Simulation summary

scission of surface-bound SiCl<sub>2</sub>CH<sub>3</sub> into surface-bound CH<sub>3</sub> and SiCl<sub>2</sub> on the Ni/Si termination of NiSi(111); RPBE//rev-vdW-DF2; energy barrier for the surface reaction from the adsorbed initial state 1.09 eV
baddeleyite (zirconium dioxide), Te-for-O substitution (TeO), on the O site with 3 Zr neighbours at a mean 2.09 Å, net spin 1 μB at charge +1 and 0 μB at charge 0; DFT (r2SCAN) (remark: it has rearranged away from the named sites; one charge is never the lowest (negative U); from an extrapolated curve; such barriers missed their lab check, and real ones can be far lower); classical barrier for electron capture at charge state +1 (configuration-coordinate diagram) 0.33 eV
excess oxygen atom in a-Ta<sub>2</sub>N, mean over cells; r2SCAN on a learned potential's geometries (remark: a learned potential made the glass; too high, as those sites weren't relaxed in DFT); median energy of its other sites above the most stable 1.87 eV
the reaction CH3CH2O* → CH3CHO* + H* on Co(0001); rev-vdW-DF2; C-H bond length in the transition state (breaking bond) 1.55 Å; imaginary frequency of the transition state (magnitude, rigid slab) 911 cm⁻¹; net charge on the adsorbate at the saddle point (Bader partitioning) -0.58 e; ZPVE correction to the forward barrier height -0.19 eV